We ran r²SCAN on trigonal In2Sn7 (P-31m, #162) and found that its E_f is 0.18 eV atom⁻¹. We ran HSE06 on tetragonal Ba3GeO (I4/mcm, #140) and found that its E_f is -1.40 eV atom⁻¹.